[r2SCAN] MgZnIn4O8 [F-43m], [111] axis strained uniaxially by -1.5%: unit-cell parameter a = 8.917 Å, crystal density = 6.344 g/cm3, mean nearest-neighbour distance = 2.064 Å, shortest O nearest-neighbour distance = 2.008 Å, longest O–neighbour distance in the first coordination sphere = 2.183 Å, mean lateral strain ε_lat = 0.437 %
[HSE06] ZrRuNiMg [F-43m]: C44 = 77.82 GPa, Hill-averaged Poisson ratio = 0.290, polycrystalline longitudinal sound velocity = 5.775 km/s, S-wave velocity of the polycrystalline material = 3.141 km/s, Θ_D (elastic) = 419.4 K
[B1WC] Mg2Pb5Se2Te5 [R3m]: calculated band gap = 0.89 eV
[BEEF-vdW] InS [R3m], under biaxial strain of -1.2% in the (0001) plane: energy relative to the unstrained structure = 2.316 meV/atom, mean biaxial stress (tension positive) = -1.034 GPa
[LDA] TiRhAl2 [P4/mmm], fixed TiAgAl2 cell: D(E) averaged from about 0.2 eV below to about 0.2 eV above E_F = 0.653 states/eV per atom, average Fermi velocity = 3.586 10⁵ m/s
[PBEsol] PbZn3S3Te [P3m1]: average volume per atom = 24.5 Å^3/atom
[r2SCAN] ordered Ga0.2Al0.8Sb [R3m]: electron effective mass = 0.10 mₑ
[PBEsol] Zr3Nb3C4 [C2]: enthalpy of formation = -0.64 eV atom⁻¹
[PET-OMat-S (machine-learned potential)] EuAgSeF [P4/nmm], [110] axis strained uniaxially by +3% (remark: without LO-TO splitting): ω_max(Γ) = 260 1/cm
[PBEsol] Pd6CuAu2Zn3 [Cmmm], under 5 GPa: D(E) averaged from about 0.4 eV below to about 0.4 eV above E_F = 0.289 states/eV per atom
[PBEsol] TiGe2 [I4/mmm], on the lattice of MoGe2: calculated band gap = 0.00 eV [lab value: unstrained TiGe2 (Fddd): band gap = 0 eV (metallic, no gap)]
[PBEsol] PbHg2MgTe4 [I-4] (remark: without LO-TO splitting): ω_max(Γ) = 228 1/cm
[r2SCAN] Ag10PtAu [Fmmm], under biaxial strain of +3% in the (100) plane (remark: doubtful): energy relative to the unstrained structure = 15.71 meV/atom
[r2SCAN+rVV10] LuCoPO [P4/nmm], under biaxial strain of -0.75% in the (001) plane: D(E) averaged from about 0.2 eV below to about 0.2 eV above E_F = 0.224 states/eV per atom, spin polarization near the Fermi level = 37.27 %, maximum local spin moment = 0.517 μ_B, energy relative to the unstrained structure = 1.330 meV/atom, mean biaxial stress (tension positive) = -2.070 GPa
[r2SCAN+D3(BJ)] MgSnO2 [I4mm], under biaxial strain of -0.5% in the (100) plane (remark: without LO-TO splitting): ω_max(Γ) = 593 1/cm
[GAM] CdHg3STe3 [Amm2], under biaxial strain of +1.6% in the (001) plane: energy relative to the unstrained structure = 1.509 meV/atom, mean biaxial stress (tension positive) = 0.478 GPa